Computed values

Task: estimate the hybrid DFT (HSE06) result for BeHgS2 (R3m).
Answer: cell volume per atom 20 Å^3/atom

Q: What does SevenNet-l3i5 (machine-learned potential) give for K₄H₂O₂BrCl (Pm)?
A: The frequency of the lowest Γ-point optical mode (negative values denote imaginary frequencies) is 47.24 cm^-1.

Q: What does DFT (PBEsol) give for PtPdCo₂Ni₂ (Imm2)?
A: The theoretical E_g is 0.0 eV.

Task: estimate the DFT (r2SCAN) result for Sc₂InAlN₄ (Pm) (+2% [010] uniaxial strain, lateral dimensions fixed).
Answer: ΔE vs. the undeformed cell 4.186 meV atom⁻¹ and uniaxial stress (+ tensile, − compressive) 4.889 GPa